Calculated properties

Formula	Symmetry	Method	Result
Rb2CaThS4	P2/m	r²SCAN + SOC	SOC-induced valence-band spin splitting 0.00 meV; valence-band linear Rashba/Dresselhaus spin-splitting coefficient 0.00 eV Å; spin-splitting energy ΔE (CB) 0.00 meV; CB spin-splitting coefficient α 0.00 eV Å
NH4HS2O7	P2_1/c	r²SCAN + SOC	SOC-induced valence-band spin splitting 0.00 meV; valence-band linear Rashba/Dresselhaus spin-splitting coefficient 0.00 eV Å; spin-splitting energy ΔE (CB) 0.00 meV; CB spin-splitting coefficient α 0.00 eV Å
CsBC3BrF9	P213	r²SCAN + SOC	SOC-induced valence-band spin splitting 0.00 meV; spin-splitting energy ΔE (CB) 0.00 meV
TlHg3As2Cl3	Pbcm	r²SCAN + SOC	SOC-induced valence-band spin splitting 0.00 meV; valence-band linear Rashba/Dresselhaus spin-splitting coefficient 0.00 eV Å; spin-splitting energy ΔE (CB) 0.00 meV; CB spin-splitting coefficient α 0.00 eV Å
Pb3Sb2Te2S4	R-3m	r²SCAN + SOC	SOC-induced valence-band spin splitting 0.00 meV; valence-band linear Rashba/Dresselhaus spin-splitting coefficient 0.00 eV Å; spin-splitting energy ΔE (CB) 0.00 meV; CB spin-splitting coefficient α 0.00 eV Å
ordered ZrBr0.5Cl2.5	Amm2	r²SCAN + SOC	SOC-induced valence-band spin splitting 0.00 meV; spin-splitting energy ΔE (CB) 0.00 meV
Ba3Al2Te6	C2/c	r²SCAN + SOC	SOC-induced valence-band spin splitting 0.00 meV; valence-band linear Rashba/Dresselhaus spin-splitting coefficient 0.00 eV Å; spin-splitting energy ΔE (CB) 0.00 meV; CB spin-splitting coefficient α 0.00 eV Å
SiSe2	Cmc21	r²SCAN + SOC	SOC-induced valence-band spin splitting 1 meV; spin-splitting energy ΔE (CB) 0.00 meV
SrSiO3	Pna2_1	r²SCAN + SOC	SOC-induced valence-band spin splitting 6 meV; spin-splitting energy ΔE (CB) 0.00 meV
Rb3InV2O8	P-3m1	r²SCAN + SOC	SOC-induced valence-band spin splitting 0.00 meV; valence-band linear Rashba/Dresselhaus spin-splitting coefficient 0.00 eV Å; spin-splitting energy ΔE (CB) 0.00 meV; CB spin-splitting coefficient α 0.00 eV Å
SrC2O4·H2O	P-1	r²SCAN + SOC	SOC-induced valence-band spin splitting 0.00 meV; valence-band linear Rashba/Dresselhaus spin-splitting coefficient 0.00 eV Å; spin-splitting energy ΔE (CB) 0.00 meV; CB spin-splitting coefficient α 0.00 eV Å
CaHf15O31	P1	r²SCAN + SOC	SOC-induced valence-band spin splitting 0.00 meV; spin-splitting energy ΔE (CB) 0.00 meV
Sr3PbH2	Cmcm	r²SCAN + SOC	SOC-induced valence-band spin splitting 0.00 meV; valence-band linear Rashba/Dresselhaus spin-splitting coefficient 0.00 eV Å; spin-splitting energy ΔE (CB) 0.00 meV; CB spin-splitting coefficient α 0.00 eV Å
Rb3MgBr5	I4/mcm	r²SCAN + SOC	SOC-induced valence-band spin splitting 0.00 meV; valence-band linear Rashba/Dresselhaus spin-splitting coefficient 0.00 eV Å; spin-splitting energy ΔE (CB) 0.00 meV; CB spin-splitting coefficient α 0.00 eV Å
ordered Hf0.5Ti0.5O2	P-1	r²SCAN + SOC	SOC-induced valence-band spin splitting 0.00 meV; valence-band linear Rashba/Dresselhaus spin-splitting coefficient 0.00 eV Å; spin-splitting energy ΔE (CB) 0.00 meV; CB spin-splitting coefficient α 0.00 eV Å
CsMgCl3·6H2O	C2/c	r²SCAN + SOC	SOC-induced valence-band spin splitting 0.00 meV; valence-band linear Rashba/Dresselhaus spin-splitting coefficient 0.00 eV Å; spin-splitting energy ΔE (CB) 0.00 meV; CB spin-splitting coefficient α 0.00 eV Å